Computed values

Within DD-PBE0, interstitial H in amorphous In-Ga-Zn oxide (In:Ga:Zn = 1:2:1) (Fermi level at the conduction band minimum, against ½H2) (remark: a learned potential made the glass; the activation energy is too high, to judge by measurements) is found to have a spread (σ) between samples of the lowest formation energy plus long-range migration barrier, charge +1 of 0.16 eV. interstitially incorporated H in amorphous In–Ga–Sn–Zn–O (atomic ratio In:Ga:Sn:Zn = 2:1:1:2) (Fermi energy at E_C, chemical potential set by ½H2) was studied in HSE (remark: a learned potential made the glass; the activation energy is too high, to judge by measurements on In-Ga-Zn oxides), where its spread (σ) between samples of the lowest formation energy plus long-range migration barrier, charge +1 equals 0.13 eV.